Simulation summary

formula	symmetry	system	functional	result
LuFe2Co	R-3m	(0001) surface	BEEF-vdW, on RPBE's structures	adsorption energy of O by BEEF-vdW -1.40 eV; adsorption energy of C by BEEF-vdW 0.95 eV; adsorption energy of C less that of O by BEEF-vdW 2.35 eV
Mg2Zr	No. 12	(001) face	BEEF-vdW, on RPBE's structures	adsorption energy of O by BEEF-vdW -2.35 eV
L12 Fe3Ga	Pm-3m	(111) surface	BEEF-vdW, on RPBE's structures	adsorption energy of O by BEEF-vdW -0.50 eV
Pd7Se4	No. 18	(001) face	BEEF-vdW, on RPBE's structures	adsorption energy of O by BEEF-vdW 1.51 eV; adsorption energy of OOH by BEEF-vdW 3.90 eV; adsorption energy of O less that of OOH by BEEF-vdW -2.39 eV
Pd4InAs	Pmc21	(001) surface, slab: large	BEEF-vdW, on RPBE's structures	adsorption energy of O by BEEF-vdW 1.39 eV; adsorption energy of CO by BEEF-vdW -0.98 eV; adsorption energy of O less that of CO by BEEF-vdW 2.38 eV
MnFeAs	No. 189	(11-21) face	BEEF-vdW, on RPBE's structures	adsorption energy of O by BEEF-vdW -0.76 eV
Fe3CoAl4	P4/mmm	(104) surface	BEEF-vdW, on RPBE's structures	adsorption energy of O by BEEF-vdW -1.41 eV
Mo3Se4	No. 176	(10-10) face, slab: large	BEEF-vdW, on RPBE's structures	adsorption energy of O by BEEF-vdW -1.72 eV
WMo	No. 65	(010) face	BEEF-vdW, on RPBE's structures	adsorption energy of O by BEEF-vdW -1.88 eV; adsorption energy of N by BEEF-vdW -1.82 eV; adsorption energy of N less that of O by BEEF-vdW 0.06 eV
CaNbN2	No. 141	(001) face, slab: large	BEEF-vdW, on RPBE's structures	adsorption energy of O by BEEF-vdW -1.18 eV
B19 MoRh	No. 51	(001) face	BEEF-vdW, on RPBE's structures	adsorption energy of O by BEEF-vdW -0.96 eV; adsorption energy of N by BEEF-vdW -0.93 eV; adsorption energy of N less that of O by BEEF-vdW 0.03 eV